First-principles data

Crystal	Space group	System	Method	Remark	Result
α-quartz SiO2	P3221	Sc on Si's site, net spin 2 μB at charge +1 and 1 μB at charge 0, in a metastable form at charge +1	HISS	the same atoms are lower as another defect; such values missed their lab check	relaxation energy in charge state +1, from the equilibrium geometry of charge state 0 1.29 eV; HR factor, q = +1, starting at the q = 0 geometry 23; ħΩ (charge +1, +1/0 configuration coordinate) 48 meV; relaxation energy in charge state 0, from the equilibrium geometry of charge state +1 1.61 eV; HR factor, q = 0, starting at the q = +1 geometry 25; ħΩ (charge 0, +1/0 configuration coordinate) 58 meV
monoclinic hafnium oxide	-	complex formed by an interstitial H atom and Sr substituting for Hf, net spin 1 μB at charge 0 and 0 μB at charge -1	r2SCAN	one charge is never the lowest (negative U); from an extrapolated curve; such values missed their lab check	relaxation energy in charge state 0, from the equilibrium geometry of charge state -1 0.91 eV; HR factor, q = 0, starting at the q = -1 geometry 30
HZO	Pc	interstitial H atom, net spin 0 μB at charge +1 and 1 μB at charge 0	HISS	one charge is never the lowest (negative U); from an extrapolated curve; such values missed their lab check	relaxation energy in charge state 0, from the equilibrium geometry of charge state +1 1.01 eV; HR factor, q = 0, starting at the q = +1 geometry 19
4H-silicon carbide	-	interstitial Ir atom, net spin 0 μB at charge +3 and 1 μB at charge +2	HISS	one charge is never the lowest (negative U); such values missed their lab check	relaxation energy in charge state +3, from the equilibrium geometry of charge state +2 0.60 eV; HR factor, q = +3, starting at the q = +2 geometry 10; ħΩ (charge +3, +3/+2 configuration coordinate) 53 meV; relaxation energy in charge state +2, from the equilibrium geometry of charge state +3 0.45 eV; HR factor, q = +2, starting at the q = +3 geometry 8.7; ħΩ (charge +2, +3/+2 configuration coordinate) 45 meV